First-principles data

formula  space group  experimental value  theory  result
AgF4Na3Sr4Te4  P-42m, No. 111  -  r²SCAN+rVV10  density 4.87 g cm⁻³; cohesive energy (E_coh) 4.14 eV atom⁻¹
LiCl·H2O  Cmcm, No. 63  LiCl(H2O)1 (phase not stated): formation enthalpy = -170.31 kcal/mol (298 K)  r²SCAN+rVV10  formation energy from the elements -1.47 eV atom⁻¹
GeO15Sn12Sr4(10-10) slab  P3, No. 143  -  DFT (r2SCAN)  surface energy σ 0.24 J m-2
BaBe4N12Sr9Ti2  P4/nmm, No. 129  -  DFT (r2SCAN)  Wulff shape flatness 1.48; fractional area of the dominant set of symmetry-equivalent faces on the Wulff polyhedron 41 %; mean surface energy of the equilibrium morphology 0.71 J m-2; nanoparticle formation energy (size 5 nm) -1.032 eV atom⁻¹; equilibrium morphology sphericity 0.82